Calculated properties

formula  space group  system  functional  remark  net unpaired spin on all arsenic atoms combined [electrons]  net unpaired spin on all gallium atoms combined [electrons]  net unpaired spin on all iridium atoms combined [electrons]
zinc blende gallium arsenide  F-43m  Ir-for-Ga substitution, spin-1/2 defect with charge +1 in a roughly C_3v configuration  HSE  sensitive to the k-mesh  0.37  0.19  0.44